compound	space group	system	functional	remark	isotropic component of the ⁹¹Zr hyperfine tensor [MHz]
ordered Hf₀.₅Zr₀.₅O₂	Pc	vacancy–lanthanum defect pair (V_O–La_Zr), polar orthorhombic phase, Hf and Zr in alternate (001) planes, charge 0, spin 1/2, on the O site with 1 Hf and 2 Zr at a mean 2.11 Å, about C1 symmetry, nucleus: Zr with 6 O at 2.02 to 2.24 Å, 3.58 Å from the atom with the most spin	r2SCAN on HSE06 geometries	the isotropic part is numerically unsure by about 3 MHz; the isotropic part lacks core polarization; in a test radical the isotropic part was over 25% off the all-electron value	-37.8
baddeleyite (ZrO₂)	-	vanadium-on-zirconium substitution, charge +2, spin 1/2, about C1 symmetry, nucleus: Zr with 7 O at 2.03 to 2.23 Å, 2.22 Å from the atom with the most spin	DD-PBE0 on HSE06 geometries	hardly checked against measurements for such a metal; a lower, rearranged state exists; the isotropic part is numerically unsure by about 3 MHz; the isotropic part lacks core polarization	8.59